Simulation summary

Formula; System; Method; Remark; C 1s binding energy minus that of C bonded to 3 H and N in gas-phase Zr(NEtMe)4 [eV]; Initial-state part of the C 1s shift (relative to C bonded to 3 H and N in gaseous Zr(NEtMe)4) [eV]; Final-state (screening) part of the C 1s shift (relative to C bonded to 3 H and N in gaseous Zr(NEtMe)4) [eV]
α-quartz SiO2(0001) with 9.7 geminal silanols per nm²; "C atom (in C12H33N4Zr; bonded to 3 H and N; one of 4 alike) of reacted Zr(NEtMe)4 (turned into C12H33N4Zr (with H from the slab, on O)), coverage 0.70 per nm²"; r2SCAN ΔSCF on r2SCAN+rVV10 geometries; "not checked against measurements; other products may be lower"; -0.04; 0.54; -0.58